| Formula | Symmetry | Case | Functional | Remark | Result |
|---|---|---|---|---|---|
| BaTiH4 (barium titanium hydride) | R-3m | neutral H vacancy (9-fold site), 42-atom cell | DFT-r2SCAN | doubtful: the cells may differ in a second way, such as a distortion that only some of them made, so their differences needn't come from the stated change | electronic DOS in a window of about ±0.4 eV centered on the Fermi energy 0.309 states/eV per atom |
| W3Mo intermetallic | C2/m | neutral W vacancy (site 3 of 3), 32-atom cell | DFT-HSE06 | - | electronic DOS in a window of about ±0.4 eV centered on the Fermi energy 0.387 states/eV per atom |
| ScNi4Cu intermetallic | F-43m | neutral Cu vacancy, 24-atom cell | optB88-vdW | - | electronic DOS in a window of about ±0.4 eV centered on the Fermi energy 0.940 states/eV per atom |
| Ca2Pt4AuSn3 intermetallic | C222 | - | MS-B86bl | - | electronic DOS in a window of about ±0.4 eV centered on the Fermi energy 0.421 states/eV per atom |
| Ru7Ir3 intermetallic | P-6m2 | - | DFT-HSE06 | - | electronic DOS in a window of about ±0.4 eV centered on the Fermi energy 0.683 states/eV per atom; Voigt–Reuss–Hill shear modulus 198.8 GPa; VRH Young's modulus 507.2 GPa; stiffness matrix element C11 682.5 GPa; stiffness matrix element C12 219.9 GPa; stiffness matrix element C13 212.9 GPa |
| LaOs2B2 (lanthanum osmium boride) | Fddd | neutral Xe interstitial, 30-atom cell | DFT-PBEsol | - | electronic DOS in a window of about ±0.4 eV centered on the Fermi energy 0.337 states/eV per atom |
| Zr3HfC2N2 | Pmm2 | Mo at the Zr position (site 3 of 3), 1 in 12 | r²SCAN+SOC | - | electronic DOS in a window of about ±0.4 eV centered on the Fermi energy 0.253 states/eV per atom |
| γ-Nb4N3 | - | Cd at the Nb position (5-fold site), 1 in 20 | r²SCAN+rVV10 | - | electronic DOS in a window of about ±0.4 eV centered on the Fermi energy 0.378 states/eV per atom |
| Sc7CBr12 | R3 | - | r²SCAN+SOC | doubtful: a missing or small moment may come from starting with too little spin, or none | electronic DOS in a window of about ±0.4 eV centered on the Fermi energy 0.388 states/eV per atom |
| Mg2Ni3As | R-3m | Mn substituting for Ni, 1 in 12 | DFT-PBEsol | - | electronic DOS in a window of about ±0.4 eV centered on the Fermi energy 0.505 states/eV per atom; spin polarization near the Fermi level -2.70 %; total magnetization of the cell 2.373 Bohr magnetons; maximum atom-resolved spin moment 2.542 Bohr magnetons |
| Ir7Zn intermetallic | Fm-3m | neutral C interstitial, 32-atom cell | rev-vdW-DF2 | doubtful | electronic DOS in a window of about ±0.4 eV centered on the Fermi energy 0.775 states/eV per atom |
| Mg4Au3Ga intermetallic | P4/mmm | - | r²SCAN+SOC | - | electronic DOS in a window of about ±0.4 eV centered on the Fermi energy 0.257 states/eV per atom |